Simulation summary

| compound | symmetry | method | result |
|---|---|---|---|
| orthorhombic Be<sub>3</sub>K<sub>2</sub>SiAs<sub>4</sub> | C222 | r2SCAN with spin–orbit coupling | valence spin splitting 0.00 meV; conduction spin splitting 0.00 meV; conduction spin splitting coefficient α 0.06 eV Å |
| orthorhombic SnAu<sub>2</sub>Cs<sub>2</sub>S<sub>4</sub> | Fddd | r2SCAN with spin–orbit coupling | valence spin splitting 0.00 meV; valence spin splitting coefficient α 0.00 eV Å; conduction spin splitting 0.00 meV; conduction spin splitting coefficient α 0.00 eV Å |
| Cd2TeS | R3m | r2SCAN with spin–orbit coupling | valence spin splitting 0.00 meV; conduction spin splitting 0.00 meV; conduction spin splitting coefficient α 0.27 eV Å |
| Mg2O(SO4) | C2/m | r2SCAN with spin–orbit coupling | valence spin splitting 0.00 meV; valence spin splitting coefficient α 0.00 eV Å; conduction spin splitting 0.00 meV; conduction spin splitting coefficient α 0.00 eV Å |
| RaPb3Br8 | Pm-3m | r2SCAN with spin–orbit coupling | valence spin splitting 0.00 meV; valence spin splitting coefficient α 0.00 eV Å; conduction spin splitting 0.00 meV; conduction spin splitting coefficient α 0.00 eV Å |
| K3ReH8 | I-42m | r2SCAN with spin–orbit coupling | valence spin splitting 0.00 meV; conduction spin splitting 100 meV; conduction spin splitting coefficient α 0.44 eV Å |
| orthorhombic PdF<sub>4</sub> (palladium tetrafluoride) | P2<sub>1</sub>2<sub>1</sub>2<sub>1</sub> | r2SCAN with spin–orbit coupling | valence spin splitting 8 meV; valence spin splitting coefficient α 0.07 eV Å; conduction spin splitting 0.00 meV |
| NaAgGeBr4 | Imma | r2SCAN with spin–orbit coupling | valence spin splitting 0.00 meV; valence spin splitting coefficient α 0.00 eV Å; conduction spin splitting 0.00 meV; conduction spin splitting coefficient α 0.00 eV Å |
| tetragonal In<sub>3</sub>I<sub>2</sub>Cl | I4/mmm | r2SCAN with spin–orbit coupling | valence spin splitting 0.00 meV; valence spin splitting coefficient α 0.00 eV Å; conduction spin splitting 0.00 meV; conduction spin splitting coefficient α 0.00 eV Å |
| monoclinic Ti<sub>4</sub>Y<sub>2</sub>O<sub>11</sub> | C2/c | r2SCAN with spin–orbit coupling | valence spin splitting 0.00 meV; valence spin splitting coefficient α 0.00 eV Å; conduction spin splitting 0.00 meV; conduction spin splitting coefficient α 0.00 eV Å |
| rhombohedral V<sub>6</sub>BaCs<sub>4</sub>O<sub>18</sub> | R3c | r2SCAN with spin–orbit coupling | valence spin splitting 5 meV; conduction spin splitting 0.00 meV |
| monoclinic NaNbCl<sub>6</sub> (sodium hexachloroniobate) | P2<sub>1</sub>/c | r2SCAN with spin–orbit coupling | valence spin splitting 0.00 meV; valence spin splitting coefficient α 0.00 eV Å; conduction spin splitting 0.00 meV; conduction spin splitting coefficient α 0.00 eV Å |